Crystal, Symmetry, System, Method, Remark, Result
amorphous In-Ga oxide (In:Ga = 3:1), -, "O atom (bonded to 4 In; 2.76 Å from the defect) (the higher in coupling of 2 such) at an O vacancy holding one H (charge +1; as H on metal; the missing O was bonded to 4 In; nearest metals In at 2.0 Å, In at 2.2 Å, In at 2.4 Å, In at 2.6 Å and In at 3.3 Å)", LAK on r²SCAN geometries, such values missed their lab check; a learned potential made the glass, ¹⁷O quadrupolar coupling constant C_Q 3.44 MHz
ligand-exchange pathway from ScBr3 + Ga(CH3)3 to Sc(CH3)Br2 + Ga(CH3)2Br in the gas phase, -, -, ωB97X-D3(BJ), -, reacting Sc-Br bond length in reactant 1 2.41 Å; MBO of the reacting Sc–Br bond in reactant 1 1.12; Hirshfeld charge of Sc in the first reactant 0.59 e; r(Ga-C) for the reacting bond of reactant 2 1.97 Å; Mayer bond order of the reacting Ga-C bond in the second reactant 1.03; Hirshfeld charge of the gallium atom in the second reactant 0.52 e
monoclinic zirconium oxide, -, "Si(Zr)–Si(Zr) complex, charge -1, spin 1/2, about C1 symmetry, nucleus: Zr with 7 O at 2.02 to 2.29 Å, 3.26 Å from the atom with the most spin", r²SCAN on HSE06 geometries, "hardly checked against measurements for such a metal; this charge is never the stable one; the orbital term is left out, and may be large; the isotropic part lacks core polarization; in a test radical the isotropic part was over 25% off the all-electron value", Zr-91 spin-dipolar hyperfine constant A_dip (A∥ = A_iso + 2A_dip) -3.09 MHz
the reactant complex of the gas-phase protolysis Sn(CH3O)2Cl2 + CH3OH → Sn(CH3O)3Cl + HCl, -, singlet, ωB97X-D3(BJ), -, "S − ΣS(free reactants) at 298 K, 1 bar -160.7 J/(mol K); net charge of the first reactant fragment from Hirshfeld population analysis -0.22 e"
a-In-Ga-O (cation ratio In:Ga = 1:1), -, "H atom (neighbours Ga at 1.56 Å (which has 3 O), In at 2.05 Å (5 O); nearest O at 2.37 and 2.46 Å) at an O vacancy holding one H (charge +1; as H on metal; the missing O was bonded to 2 In and 2 Ga; nearest metals Ga at 1.6 Å, In at 2.2 Å, In at 2.3 Å, Ga at 2.6 Å and Ga at 3.6 Å)", LAK on r²SCAN geometries, "such values missed their lab check, which had only other elements; a learned potential made the glass", ²H QCC (C_Q) 0.101 MHz; asymmetry parameter η of the electric field gradient tensor 0.12
VN, P-6m2, "Si migration by the vacancy mechanism, on N's site, paired with a vacancy of N", r2SCAN, not checked against measurements; a structure wasn't relaxed in its final electronic state, "vacancy–solute binding energy, positive for attraction 0.57 eV"
one Pb atom on free-standing pristine monolayer InSe, -, -, RPBE on r²SCAN+rVV10 geometries, the same calculation in r2SCAN+rVV10 missed its lab check, transition-state energy for penetration relative to the free atom 1.10 eV
vitreous CaMgSi2O6, -, "reaction Ca-O + H2 → Ca-H + H-O of one molecule with one Ca-O bond, at one 2.24 Å bond picked for a low transition state, with the attacked Ca bonded to 5 O, and the leaving O to 1 Si, 1 Mg and 1 Ca at angles of 99° and 107° to the bond", PBE0-D3(BJ) on r²SCAN+rVV10 geometries, a learned potential made the glass; the attacked bond doesn't fully break, "calculated Eg (Γ point, TS) 5.85 eV; calculated Γ-point band gap of the product supercell 5.39 eV"
Al(CH3CH(CH2)CH3)(dmap) adsorbed on Al/Cu-terminated θ-CuAl2(101), -, dmap: 1-dimethylamino-2-propoxide, rev-vdW-DF2, -, nearest-neighbour Al_ads–Cu_surf distance 2.38 Å; shortest bond from adsorbate Al to surface Al 2.90 Å; nearest-neighbour O_ads–Al_surf distance 1.87 Å; Al-C bond length of the adsorbed species 1.99 Å; longest C–C bond in the adsorbed species 1.54 Å; Al-O bond length of the adsorbed species 1.90 Å
Ni2Si, Pnma, "Ca migration by the vacancy mechanism, on Ni's site, paired with a vacancy of Ni, axes b < a < c", PBEsol on r²SCAN geometries, the same calculation in r2SCAN missed its lab check; an upper bound, activation energy for diffusion with a frozen-in vacancy concentration 1.24 eV
α-cristobalite SiO2(101) surface with 4.9 single silanol groups/nm², -, "reaction O-BMe2* + NH3 → O-BMe(NH2)* + CH4 (co-reactant's ligand exchange; following O-H* + BMe3 → O-BMe2* + CH4; the grafted B is bonded to one O of the surface), computational cell spanning 1.63 nm^2", HSE06-D3(BJ)//r²SCAN+rVV10 with a CCSD(T) cluster correction, r2SCAN+rVV10 missed its lab check on barriers, barrier height ΔE‡ referenced to the adsorbed reactant state 1.87 eV; TS energy relative to isolated reactants 0.86 eV; ΔE‡_rev (adsorbed products → TS) 2.31 eV
vitreous MgAl2O4, -, "one N2 molecule, at the TS, bottleneck of one cell, d(center–nearest atom) = 1.59 Å in the unperturbed host, guest–host d_min = 2.17 Å for N···Mg", r²SCAN+rVV10, "a learned potential made the glass; bonds of the glass change; what the saddle joins is unconfirmed; a lower path may be missing; the top is approximate, as no saddle converged", Bader charge q_mol of the molecule -0.19 e; molecular bond distance d_mol 1.115 Å; maximum atomic displacement of the glass 1.12 Å; host strain energy 2.79 eV
reaction Ir(cod)(Cp)* → Ir(cyclo[CCH2CH2CHCHCH2CH2CH])(Cp)* + H* on Ir(111) precovered with 1.2 (Cp) per nm², -, "1.61 nm² cell, cod: 1,5-cyclooctadiene", rev-vdW-DF2, this method missed its lab check on clean surfaces' barriers; it binds differently on the clean surface, "transition-state destabilization relative to the clean surface, both energies referenced to the gas (positive = less stable) 0.50 eV"
amorphous In-Ga-Zn oxide (In:Ga:Zn = 4:1:1), -, "O atom (of a hydroxyl; neighbours Ga at 1.98 Å (which has 4 O), Zn at 2.05 Å (4 O), In at 2.23 Å (6 O); H at 1.023 Å; 1.02 Å from the defect) at interstitial H (charge +1; as a hydroxyl; nearest metals Zn at 2.4 Å, Ga at 2.5 Å, In at 2.6 Å, In at 2.8 Å and In at 2.9 Å)", r²SCAN ΔSCF, "a learned potential made the glass; without the cell's charged background, about 0.2 eV higher per unit of positive charge", core-electron binding energy shift ΔCEBE of O 1s from the O mean in the defect-free film 2.18 eV
Pd impurity in the Σ17 (410)/[001] symmetrical tilt grain boundary of fcc Cu, -, area per solute atom of 0.79 nm², PBEsol, the same calculation in r2SCAN missed its lab check, "solute binding energy at the most stable site relative to a substitutional site in bulk Cu, negative if bound -0.49 eV"
ferroelectric orthorhombic hafnium dioxide, -, "Y(Hf)–H(i) complex, charge +1, C1 symmetry, local vibrational mode: the 2nd highest of 2, a bend or wag of H across its bond to O", r2SCAN, -, fraction of the mode's kinetic energy localized on the defect's H atom 0.93; mode kinetic energy fraction on O at 0.97 Å from the defect's H 0.04
a-InGaZnO (In:Ga:Zn = 2:1:3), -, "In atom (bonded to 5 O; to 6 O without the defect; 2.36 Å from the defect) at an O vacancy (charge 0; the missing O was bonded to 2 In and 2 Zn; nearest metals In at 1.3 Å, Zn at 2.1 Å, In at 2.4 Å, Zn at 3.1 Å and Zn at 3.1 Å)", HSE06 on r²SCAN geometries, "such values missed their lab check, which had only other elements; a learned potential made the glass", ¹¹⁵In quadrupolar coupling constant C_Q 153 MHz
pristine aluminum (111) substrate, -, "W atom (in F5W; bonded to 5 F, and to Al of the surface) of the adsorbed product of the step WF6 → WF5* + F*, adsorbed at an areal density of 0.91/nm²", r²SCAN on r²SCAN+rVV10 geometries, the product may have lower forms, "Bader effective charge of tungsten in the ground state 0.92 e; Bader atomic charge q(W) in the core-hole final state, hole charge counted 0.65 e; extra electrons in the adsorbate's Bader volumes with the core hole relative to the ground state (overestimate of charge transfer) 1.16"
interstitial H near the interface of SiO2 on relaxed Si0.5Ge0.5(001), -, "Si0.5Ge0.5, 8.6 Å from interface 1, bonding to Si: 2 at charge +1, 1 at charge -1", TASK, one site in one model; shallow levels aren't counted, "stable defect charge at EF − EV = 0, with EV that of Si0.5Ge0.5 1 e; lowest-energy charge state with the Fermi level at the Si0.5Ge0.5 CBM -1 e"
bare W(110), -, "F atom (bonded to W, and to W of the surface; one of 3 alike) of intact adsorbed WF6, coverage 0.88 per nm²", PBEsol ΔSCF on r²SCAN+rVV10 geometries, "its lab check passed, but had no case like this; at best metastable, as a reacted form is lower", "F 1s core-level binding energy (CLBE, Fermi-level reference, aligned to one measured peak) 684.97 eV"
ordered In0.25Al0.75P, P-43m, "Ir(In) center, ordered alloy, elemental reference states for all atomic chemical potentials", rev-vdW-DF2 with HSE06 band edges, not checked against measurements, formation energy (EF = Eg/2) 1.90 eV; lowest-formation-energy charge state at midgap 0.00 e
an N dangling bond (backed by two Al and one Ga) with added F near the interface of Si3N4 on the polar faces of Al0.25Ga0.75N, -, "1.0 Å into the Al0.25Ga0.75N from interface 2, the N face, (000-1), of Al0.25Ga0.75N against Si3N4", HSE06, "one site in one model; the site was built around H, so may be tight; a lower structure may be missing; a nearby site is lower; a lower state of another sort isn't counted; not checked against measurements", energy required to remove the F atom to a free neutral atom at fixed defect charge 0 2.70 eV; energy gain upon attaching an isolated fluorine atom with the electron chemical potential at the VBM of Al0.25Ga0.75N 2.70 eV
a-InGaZnO (In:Ga:Zn = 3:2:1), -, "O atom (bonded to 1 In, 1 Ga and 1 Zn at 1.84 to 2.06 Å), melt-quench model no. 8, without defects", r2SCAN, such values missed their lab check; a learned potential made the glass, ¹⁷O quadrupolar coupling constant C_Q -3.13 MHz; asymmetry parameter η of the electric field gradient tensor 0.68
zinc-blende gallium(III) arsenide, F-43m, "Si(Ga)–H(i) complex, charge +1, spin 1/2, about C3v symmetry, nucleus: Ga with 4 As at 2.43 to 2.45 Å, 2.43 Å from the atom with the most spin, mean of 3 alike", HSE06, this charge is never the stable one, local spin population from Voronoi analysis 0.003 electrons; l = 0 projected spin population in the atom's PAW sphere -0.003 electrons; local p-channel spin population (PAW-sphere projection) -0.009 electrons; d contribution to the site's PAW-sphere spin magnetisation 0.008 electrons